Calculated properties

Formula	Space group	Theory	Remark	Result
RuCuO3	R-3	rVV10+U	doubtful: a missing or small moment may come from starting with too little spin, or none	density of states within about 0.2 eV of the Fermi energy 0.698 states/eV per atom
MnRu5Si4	P4/mmm, tetragonal	MS-B86bl	not the ground state	density of states within about 0.2 eV of the Fermi energy 0.342 states/eV per atom; highest spin magnetic moment among all atomic sites 3.515 Bohr magnetons